compound  space group  system  theory  remark  result
trinickel aluminide  Pm-3m, no. 221  S bound to the Ni vacancy, 8 Ni and 4 Al around the sulfur atom  RPBE on rescaled r2SCAN geometries  not checked against measurements; run without spin, though r2SCAN would give the crystal moments  Eb of interstitial S to the vacancy (no ZPE, Eb > 0 for attraction) 2.17 eV; Eb(S–vacancy) for interstitial S (positive = bound, incl. r²SCAN ZPE) 2.23 eV
the gas-phase protolysis MoI4 + H2O2 → Mo(OOH)I3 + HI  -  -  transition-state theory with Eckart tunneling on ωB97M-V//ωB97X-D3(BJ)  this method missed its lab check on rates  decadic logarithm of the fraction of reactive collisions in the infinite-pressure limit at 100 °C -8.4; decadic logarithm of the fraction of reactive collisions in the infinite-pressure limit at 200 °C -7.6; decadic logarithm of the fraction of reactive collisions in the infinite-pressure limit at 300 °C -7.1; decadic logarithm of the fraction of reactive collisions in the infinite-pressure limit at 400 °C -6.7
initially bare monoclinic WO3 (001) surface after exchanging 2.8 O nm⁻² for 2 Br apiece  -  A = 1.08 nm² per surface cell  r2SCAN+rVV10  from a provisional projection  ⟨ICOHP⟩ of Br–W bonds, added Br bound to 1 W -4.42 eV; mean Br-W bond order (ICOBI) for added Br bonded to 1 W 0.86
monoclinic ZrO2  P21/c  N on O's site next to Y on Zr's site, in its lowest form at each charge  r2SCAN  its two charges lie on unlike sites or axes; not checked against measurements  transition level ε(1+/3+) measured from the VBM 0.89 eV; d(ET − EV)/dp, +3/+1 level -11 meV/GPa; pressure coefficient of the (+3/+1) transition level relative to the conduction band, as depth below the CBM 12 meV/GPa
tantalum diboride  P6/mmm, no. 191  vacancy-mediated Pt diffusion, occupying the Ta lattice site, associated with a missing Ta atom  RPBE on r2SCAN geometries  not checked against measurements; activation energies built on it missed their lab check  migration barrier within the (001) plane 4.90 eV; Em (3D), upper bound 7.19 eV; maximum saddle-point energy of the dopant-moving jumps, with the lowest dopant–vacancy pair as zero 4.90 eV
amorphous In-Zn oxide (In:Zn = 5:1)  -  O atom (bonded to 3 In and 1 Zn at 2.04 to 2.31 Å), defect-free, quenched sample 3  LAK on r2SCAN geometries  such values missed their lab check; a learned potential made the glass  C_Q (e²qQ/h) of ¹⁷O -1.83 MHz
hydrogen interstitial embedded in the layer of an unsupported 1T-HfSe2 monolayer  -  -  rev-vdW-DF2  depends on the cell's size; the same atoms are lower as another defect; not checked against measurements  binding energy of the free neutral atom to the sheet (positive if bound) 1.37 eV
amorphous In-Ga-Zn-O (In:Ga:Zn = 4:1:1)  -  O atom (bonded to 2 In and 1 Ga; 3.11 Å from the defect) (the lower in coupling of 2 such) at an O vacancy (charge +2; the missing O was bonded to 3 In; nearest metals In at 2.3 Å, In at 2.5 Å, In at 2.8 Å, In at 3.0 Å and In at 3.1 Å)  r2SCAN  such values missed their lab check; a learned potential made the glass  C_Q (e²qQ/h) of ¹⁷O 4.90 MHz; ηQ 0.81
amorphous ternary oxide containing indium and gallium in a mole ratio of 1 to 2  -  O atom (bonded to 2 In and 1 Ga; 1.82 Å from the defect) at interstitial H (charge -1; as a hydroxyl; nearest metals Ga at 2.4 Å, Ga at 2.4 Å, Ga at 2.5 Å, In at 2.6 Å and Ga at 3.1 Å)  r2SCAN  not checked against measurements; a learned potential made the glass; metals trap two of the electrons, and in HSE06 such forms are almost never as stable as charge +1; includes a lasting rearrangement of the glass; without the cell's charged background, about 0.2 eV higher per unit of positive charge; with the core hole its sign may differ  initial-state oxygen 1s core-electron binding energy minus its mean value in the film without defects -0.25 eV; ΔEB(O 1s, initial state) with respect to the same site in the defect-free cell 0.26 eV
C-doped InAlP2 (P4̅m2), 1.56% C_P, 3.4×10²⁰ cm⁻³  -  ordered alloy, neutral dopants in a periodic supercell, undoped r2SCAN lattice parameters, without SOC  LAK on r2SCAN geometries  the same calculation in HSE06 missed its lab check  calculated carrier-induced bandgap shift at matched hole density (undoped host, uniform neutralising background) 0.013 eV; hole optical effective mass (undoped host, same hole concentration, jellium background) 0.637 m_0; unscreened ħω_p (undoped host, same hole concentration in jellium) 0.858 eV
pristine Mo(110)  -  F atom (bonded to Ta, and to Mo of the surface; one of 3 alike) of intact adsorbed TaF5, 0.89 nm⁻² coverage  RPBE ΔSCF on r2SCAN+rVV10 geometries  not checked against measurements; partly dissociated, with a bond stretched by over 18%  ΔEB(F 1s) + Φ(adsorbate-free surface), relative to the average over 5 F bonded to Ta in gaseous TaF5 -3.54 eV
bilayer of MoSSe (S-Mo-Se from the bottom) over MoSSe (Se-Mo-S from the bottom) along the sliding path from AbA BcB to AbA CaC  -  compressive normal stress of 1 GPa across the layers, letters run bottom to top, capital letters denote anions  LDA  not checked against measurements  shear domain wall energy (Frenkel-Kontorova model) 1.280 eV/nm; EDW (tensile wall, FK model) 2.046 eV/nm; FK-model width of a tensile domain boundary 4.66 nm